compound; system; theory; remark; vertical charge transition level above the Ge VBM (charge -2 → -3) [eV]; Franck-Condon shift in the final state of the -2 → -3 charge transition [eV]; vertical charge transition level above the Ge VBM (charge -3 → -2) [eV]; Franck-Condon shift in the final state of the -3 → -2 charge transition [eV]; total mass-weighted displacement, -2/-3 [amu^½ Å]
Ge vacancy near the GeO2/Ge(001) interface; Ge side of interface 2, 8.4 Å in, site bound to 4 Ge; HSE06; "one site in one model; not converged with the cell's size; this method missed its lab check"; 0.73; 0.09; 0.58; 0.06; 2.0